r2SCAN-D4//ωB97X-D3(BJ) predicts that the gas-phase dissociative ionization e⁻ + Mn(MeCp)(CO)3 → Mn(MeCp)(CO)2⁺ + CO + 2 e⁻ (remark: the double hybrid and the other functionals disagree) has a thermochemical threshold at 0 K of 9.46 eV.